With r2SCAN meta-GGA, we obtain for an In atom (bonded to 5 O and 1 H; to 6 O without the defect; 2.23 Å from the defect) at an O vacancy holding one H (charge +1; as H on metal; the missing O was bonded to 2 In, 1 Ga and 1 Zn; nearest metals Ga at 2.0 Å, In at 2.3 Å, Zn at 2.3 Å, In at 2.4 Å and Zn at 3.3 Å) in non-crystalline InGaZnO4 (remark: such values missed their lab check, which had only other elements; a learned potential made the glass) a nuclear quadrupole interaction constant C_Q(¹¹⁵In) of 151 MHz and a ηQ of 0.07.